At the r2SCAN level, CoIn2Ni2Pd (space group Cmmm, orthorhombic) shows a ΔE_f of 0.04 eV/atom.